Q: What does PBEsol on rescaled r2SCAN geometries give for N bound to the Si vacancy in orthorhombic titanium disilicide [#63] (the lowest of the inequivalent Si sites, N next to 3 Si and 2 Ti) (remark: not checked against measurements)?
A: The binding energy of interstitial N to the vacancy (positive if they attract, without zero-point energy) is 0.61 eV and the binding energy of interstitial N to the vacancy (positive if they attract, with zero-point energy from r2SCAN) is 0.62 eV.

Task: estimate the r2SCAN meta-GGA result for an O atom (bonded to 2 In and 1 Ga; 3.99 Å from the defect) at interstitial H (charge +1; as a hydroxyl; nearest metals Ga at 2.4 Å, In at 2.6 Å, In at 2.6 Å, In at 2.7 Å and In at 2.9 Å) in amorphous In-Ga mixed oxide with a molar In-to-Ga ratio of 1:1 (remark: not checked against measurements; a learned potential made the glass; without the cell's charged background, about 0.2 eV higher per unit of positive charge; with the core hole its sign may differ).
Answer: initial-state O 1s binding-energy shift (relative to its element's mean in the defect-free film) -0.35 eV and initial-state O 1s binding-energy shift (relative to the same atom without the defect) 0.08 eV

Q: What does r2SCAN meta-GGA give for the vacancy-H pair (V$_{Sr}$–H$_{i}$) in tetragonal strontium titanate (charge -1, Cs symmetry, local vibrational mode: the highest of 2, mainly a stretch of O-H) (remark: the perfect host has unstable modes in r2SCAN)?
A: The isotope shift of the harmonic wavenumber (D in place of the defect's H) is -1012.6 cm-1, the harmonic H/D wavenumber ratio (D in place of the defect's H) is 1.374 and the isotope shift of the harmonic wavenumber (¹⁸O in place of ¹⁶O at an O 0.97 Å from the defect's H) is -11.9 cm-1.

Q: What does RPBE//rev-vdW-DF2 give for the elementary step SiH$_{3}$I* → SiH$_{2}$I* + H* at the Co/Si-terminated (110) surface of CoSi$_{2}$ (remark: not checked against measurements)?
A: The reaction energy (each species adsorbed separately) is -0.16 eV.

Task: estimate the HSE06 hybrid DFT result for a Sn-for-S substitution in triclinic ordered GeSe$_{0.75}$S$_{0.25}$ [#2] (an ordered alloy) (remark: a lower state may be missing; a charge may not be stable).
Answer: transition level above valence band (0/-1) 0.80 eV, transition level below conduction band (0/-1) 0.67 eV, transition level above valence band (-1/-2) 0.85 eV and transition level below conduction band (-1/-2) 0.62 eV

Q: What does B3LYP-D4/C-PCM with no outer waters give for the aqueous [Ge(C$_{6}$H$_{4}$NO$_{2}$)(OH)$_{5}$]²⁻ ion (octahedral, singlet, ligand bound by 1 carboxyl O; ligand, in any protonation state: picolinate)?
A: The bond length from Ge to the ligand's carboxyl O is 2.295 Å, the shortest bond length from Ge to hydroxide is 1.869 Å and the longest bond length from Ge to hydroxide is 1.896 Å.

Task: estimate the DFT-LDA result for 6-layer MoS$_{2}$ in AbA BcB CaC BcB CaC AbA stacking (sites lettered from the bottom, anions in capitals) (remark: not checked against measurements).
Answer: lattice constant (fixed at the lone layer's) 3.120 Å, electrostatic potential step (vacuum above minus below) -251.8 mV and out-of-plane 2D polarization (positive upward) -2.229 pC/m

Task: estimate the r2SCAN+rVV10 result for a Si atom (in I2Si; bonded to 2 I, and to 2 O of the surface) of the adsorbed product of the step O-H* + O-SiI3* → (O)2SiI2* + HI (earlier: SiI4 binds at O-H and loses I as HI) on amorphous SiO2 with 4.1 OH per nm² (coverage 0.69 per nm²) (remark: one small patch, and a learned potential made the glass; the surface is metastable, as it has a lower form; the product may have lower forms).
Answer: shortest bond length Si-I 2.42 Å, longest bond length Si-I 2.43 Å, shortest bond length Si-O (to the surface) 1.63 Å, longest bond length Si-O (to the surface) 1.65 Å and height above the adsorbate-free surface's top heavy atom 0.6 Å

Task: estimate the r2SCAN on HSE06 geometries result for the Be-vacancy pair (Be$_{Ga}$–V$_{Ga}$) in wurtzite gallium nitride (charge -2, spin 1, about C1 symmetry, nucleus: Ga with 4 N at 1.92 to 1.97 Å, 1.92 Å from the atom with the most spin) (remark: the sign means little, as η is near 1).
Answer: quadrupole coupling eQVzz/h of ⁶⁹Ga -14.1 MHz

Q: What does r2SCAN on r2SCAN+rVV10 geometries give for one He atom in amorphous WO3 (remark: not checked against measurements; a learned potential made the glass; its cells are open ones, with large voids; in some cells the top is approximate, as no saddle converged, or counted from a lower form of the glass, or the barrier is only a lower bound for its path, or a lower path may be missing)?
A: The barrier to diffusion (highest point of the easiest path through the glass, relative to the lowest site, median over 3 cells) is 0.01 eV.

Task: estimate the r2SCAN+rVV10 result for the band of the symmetric Co-Mo stretch of Mo bonded to three Cl, five Co and O (mixed with the motion of the slab's own bonds; one mode per cell) at the reacting site after the step MoOCl4 → MoOCl3* + Cl* on bare Co(0001) (0.8 nm² cell) (remark: the product may have lower forms).
Answer: mean length of the stretching bonds 2.278 Å and Cartesian force constant between the bond's two atoms (along the bond) 6.5 eV/Å²

Task: estimate the r2SCAN+rVV10 result for F$_{2}$ adsorbed on bare rutile-phase SnO$_{2}$(110) (coverage 0.78 per nm², reacted: split into 2 × F (on Sn), 1 F-F bond opened).
Answer: nonlocal dispersion term of the adsorption energy -0.20 eV

Task: estimate the r2SCAN+rVV10//rev-vdW-DF2 result for the elementary step MoCl$_{4}$* → MoCl$_{3}$* + Cl* on tetragonal MoSi$_{2}$(112) (Si termination) with CH$_{3}$ pre-adsorbed at 6.5 per nm² (1.24 nm² cell) (remark: the same calculation in rev-vdW-DF2 missed its lab check on clean surfaces' barriers; the layer has a lower arrangement that the search missed; the surface itself rearranges; the layer rearranges into a higher form than its reference, and a lower one may exist; may include a further rebuilding of the surface).
Answer: energy of the transition state relative to the gas-phase reactant -0.19 eV and energy of the transition state less that on the clean surface, both relative to the gas 2.50 eV

Task: estimate the HSE06 hybrid DFT result for V_O + H near the interface of a-ZrO$_{2}$ on a-SiO$_{2}$ (1.2 Å into the amorphous ZrO2 from interface 1) (remark: one site in one model; the defect moves or rebonds away from this site; a lower structure may be missing; the passivant doesn't stay bonded at the defect; includes a wider rearrangement of the stack; an unsure charge correction; its depth differs with its charge; not checked against measurements).
Answer: passivation reaction energy (negative if exothermic) exchanging atoms with H2 molecules (Fermi level at mid-gap of amorphous ZrO2) -1.12 eV

Q: What does rev-vdW-DF2 give for RhCl(PF3)2 adsorbed on Rh(111) precovered with 10.2 O per nm² (1.57 nm² cell)?
A: The net Bader charge on the adsorbate is 0.18 e, the work function change on adsorption is -0.40 eV and the highest harmonic wavenumber of the adsorbate is 884 cm-1.

Task: estimate the r2SCAN meta-GGA result for diffusion of In along the Cu(111)–β-Si$_{3}$N$_{4}$(0001) coincidence boundary (matched at 9:1 surface cells, rotated by 0°, Si3N4 strained by -0.3% and -0.3%) (remark: this method missed its lab check; an idealized interface).
Answer: activation energy including any defect formation (along [-101]) 1.66 eV, activation energy including any defect formation (along [1-21]) 1.66 eV, activation energy in the easiest direction minus the bulk's -0.03 eV and activation energy in the easiest direction minus the bulk's, plus the segregation energy -0.45 eV